Calculated properties

Crystal  Space group  Case  Functional  Result
BaAgTeF  P4/nmm  Mn substituting for Ag, 1 in 8  WC  net spin moment of the cell 4.075 μB; largest spin moment on one atom 3.886 μB
Y$_{4}$CuIn  P2$_{1}$/m, #11  (010) surface plane, 10.4 Å thick film  PBEsol  density of states within about 0.2 eV of the Fermi level 1.268 states/eV per atom